crystal; space group; case; experimental value; method; remark; result
Li₃AlGa₂S₆; C2, no. 5; two-dimensional (2D) nanosheet, 1-layer slab; -; PBE+D3(BJ); -; theoretical smallest direct gap 2.749 eV
NiSi₃P₄; Fmm2, no. 42; (110) biaxial strain, ε∥ = +0.75%; -; GGA-PBEsol; -; "lattice constant a 7.266 Å; lattice constant b 7.356 Å; lattice constant c 10.43 Å"
SiGe₂N₄; P1, no. 1; In at the Ge position (site 6 of 8), 1 in every 8 substituted; -; GGA-PBE; doubtful: it includes the strain energy of another functional's geometry; substitution energy 3.03 eV
ordered WSe₁.₅S₀.₅; Cm, no. 8; -; -; r2SCAN+D3(BJ); -; energy of formation -0.70 eV/atom
alpha-LiBO₂(010); -; d_slab = 6.6 Å; -; GGA-PBEsol; -; surface energy 0.61 J/m2
Zr₃CP; R3c, no. 161; -; -; rSCAN; -; density of states within about 0.4 eV of the Fermi level 0.569 states/eV per atom
Cu₂ZnSnSTe₃; P1, no. 1; -; -; GGA-PBEsol; -; "density 5.882 g/cm³; mean distance to the nearest neighbour 2.413 Å; lattice constant a 5.902 Å; lattice constant b 5.903 Å; lattice constant c 7.180 Å; mean distance from Te to its 4 nearest neighbours 2.637 Å"
Ge3Sn2SiN8; Pm; neutral Ge vacancy (site 3 of 3), 28-atom cell; -; GGA-PBEsol; doubtful; largest spin moment on one atom 0.650 μB
HfZrGeTiO₈; I-4, no. 82; -; -; MACE-MPA-0+D3(BJ) (machine-learned potential); -; energy of formation -3.13 eV/atom
Hf2Au; I4/mmm; -; -; r2SCAN+rVV10; -; density of states within about 0.4 eV of the Fermi level 0.410 states/eV per atom
HfNi2Sb; P63/mmc; (10-10) surface, 3.7 Å film; -; GGA-PBE; -; surface energy 2.06 J/m2
PdSe2; Pa-3; (001) surface, 6.2 Å film; -; LDA; doubtful; density of states within about 0.2 eV of the Fermi level 0.314 states/eV per atom
IrCo₃Si₄; R3, no. 146; neutral Co vacancy defect, 32-atom simulation cell, with respect to the elemental phases; -; PET-OMat-S (machine-learned potential); -; defect formation energy 1.20 eV
KLuF₄; R-3m, no. 166; -; -; HSE06@PBE; -; theoretical smallest direct gap 9.599 eV
Ti(001); Fm-3m, no. 225; d_slab = 8.2 Å; Ti (phase not stated): mean surface energy 1.7 J/m² (high temperature, printed temperature unit doubtful); WC; doubtful: it includes the strain energy of another functional's geometry; surface energy 1.80 J/m2
B1 InP; -; -; -; GGA-PBEsol; -; lattice constant a 5.456 Å
In₅GaP₃As₃; Cm, no. 8; -; -; GGA-PBEsol; -; volume 25.8 Å³/atom
ordered Cd₀.₇₅Hg₀.₂₅Te; P-43m, no. 215; -; -; revTPSS; -; volume 35.3 Å³/atom
ordered In₀.₂Ga₀.₈P; R3m, no. 160; -; -; GGA-PBEsol; -; volume 21.1 Å³/atom
C15 Laves phase BaPd2; Fd-3m; Li substituting for Pd, 1 in 16; -; MACE-MPA-0 (machine-learned potential); -; substitution energy 0.47 eV
WP₂(010); Cmc2₁, no. 36; d_slab = 5.6 Å; -; PET-MAD-S 1.6 (machine-learned potential); -; surface energy 1.24 J/m2
CoPdTe4; P2/m; neutral Pd-on-Co antisite, under -1.6% of biaxial strain in the (001) plane ({10-10} on the underlying hexagonal axes), 24-atom cell, from the pure elements; -; LDA; -; defect formation energy -0.22 eV
Ti₂Si₃C₅; P3m1, no. 156; neutral C vacancy defect (site 2 of 5), 30-atom simulation cell, with respect to the elemental phases; -; r²SCAN; -; defect formation energy 3.11 eV
PaBr₄(101); I4₁/amd, no. 141; d_slab = 11.8 Å; -; GGA-PBEsol; doubtful: the cells may differ in a second way, such as a distortion that only some of them made, so their differences needn't come from the stated change; distance between the film's outermost nuclei 13.73 Å
Ni2CuSn; Ama2; -; -; GGA-PBEsol; -; energy of formation -0.16 eV/atom
BaLaBi(010); Imm2, no. 44; d_slab = 10.4 Å; -; GGA-PBE; -; "mean distance to the nearest neighbour 3.453 Å; distance between the film's outermost nuclei 9.666 Å; shortest distance between two atoms 3.280 Å"
Ga₂AlP₂As; Cm, no. 8; neutral Ga vacancy defect (next to 2 As and 2 P), 36-atom simulation cell, with respect to the elemental phases; -; GGA-PBEsol; -; defect formation energy 3.93 eV
ordered Sn₀.₅Si₀.₅O₂(010); Cmmm, no. 65; d_slab = 16.1 Å; -; HSE06@PBE; -; theoretical smallest direct gap 3.341 eV
Zn₃InAlO₆; R3m, no. 160; -; -; r²SCAN; -; "lattice constant a 3.249 Å; lattice constant c 41.28 Å"
CsGeBr₂Cl(010); Cm, no. 8; d_slab = 4.0 Å; -; BLYP; -; ionization energy 5.74 eV
CdSb; Pbca; -; -; r²SCAN; -; theoretical smallest direct gap 0.551 eV
MnP-type NiSi; Pnma; -; -; revPBE; -; density of states within about 0.2 eV of the Fermi level 0.257 states/eV per atom